Task: estimate the HISS result for the (101) surface of TiAu2 (space group I4/mmm) (9.5 Å film).
Answer: DOS near E_F (about ±0.2 eV) 0.299 states/eV per atom, spin polarisation near the Fermi level -6.64 % and largest atomic spin magnetic moment 1.268 Bohr magnetons

Task: estimate the DFT-r2SCAN result for a (001) film of PdIn (about 10 Å thick, with Sn for the outermost In) (remark: doubtful).
Answer: DOS near E_F (about ±0.2 eV) 0.341 states/eV per atom